Simulation summary

Task: estimate the HSE06 result for MgLa2MnO6 (space group R-3).
Answer: calculated VBM–CBM gap 4.02 eV

Q: What does r2SCAN+SOC give for Bi substituting for Mo in gamma-MoC (space group P-6m2) (1 in 18) (remark: doubtful: it includes the strain energy of another functional's geometry)?
A: The ΔE_sub is 7.94 eV.

Task: estimate the r²SCAN result for Co2GaGe(1 1 0) (space group Fm-3m) (t_film = 8.1 Å).
Answer: net magnetic moment μ 0.27 μB/atom

Q: What does PBEsol give for Sr2CaBN3 (space group P4/mmm)?
A: The min. optical phonon freq. at Γ (imag. as negative) is 27.10 cm⁻¹.

Q: What does PBEsol give for FeSi-type PdAl(1 1 0) (t_film = 3.4 Å)?
A: The E_vac − E_F is 4.44 eV.

Task: estimate the PBEsol result for a scandium substitutional on hafnium (15-fold site) in Hf2TiPd4As4 (space group P1) (1 of 6 replaced).
Answer: ΔE_sub -0.54 eV

Q: What does SCAN+rVV10 give for a neutral hafnium vacancy (site 1 of 2) in Pb3Hf2SnO9 (space group P3m1) (30 atoms per supercell) (remark: doubtful: the moment doesn't fit the electron count, so bands are partly filled on this k-mesh)?
A: The calculated largest gap near E_F is 1.574 eV and the calculated E_gap (HOMO-LUMO) is 0.000 eV.

Task: estimate the HSE06 result for Mn substituting for W in hP12-WB2 (space group P63/mmc) (1 in 16).
Answer: DOS within ~0.4 eV of E_F 0.219 states/eV per atom